Calculated properties

DFT-r2SCAN gives Ta8Nb5 (space group P-1) a lattice constant a of 5.473 Å, a b of 5.478 Å and a lattice constant c of 8.109 Å.

DFT-r2SCAN predicts that the point defect Pb_In (site 2 of 2) in Sc9In3N2 (space group #164) (1/6 substitution) has a lattice constant a of 6.352 Å, a lattice constant c of 7.797 Å, an average distance from the dopant site to its 12 nearest neighbors of 3.190 Å and a ΔV/V (per-atom volumes) of 0.221 %.

DFT-HSE06 predicts that a (111) slab of VRu3 (ca. 9 Å thick, outermost ruthenium exchanged for zinc) has a DOS near EF (about ±0.2 eV) of 0.477 states/eV per atom.

r2SCAN+D3(BJ)-ATM+SOC gives La2Nb25C27 (space group #139) (pair arrangement: intermediate) (remark: doubtful: it includes the strain energy of another functional's geometry) an energy of the pair relative to the two isolated defects of 0.686 eV.

HSEsol gives a neutral Ga vacancy in Ti5GaSi2 (space group I4/mcm) (32-atom cell) a DOS near EF (about ±0.4 eV) of 0.801 states/eV per atom.

DFT-PBEsol predicts that Rh substituting for Ir in UIr3B2 (space group P6/mmm) (1 in 18) has an energy of substitution of -0.17 eV.

PBEsol+U predicts that the (11-20) facet of Mg2NiO3 (space group #164) (thickness t = 8.9 Å) has a total magnetic moment per atom of 0.33 μ_B/atom.

DFT-r2SCAN gives the point defect B_C (next to 6 Zr) in ZrTaCSn (space group #164) (1/8 substitution) a DOS near EF (about ±0.4 eV) of 0.360 states/eV per atom.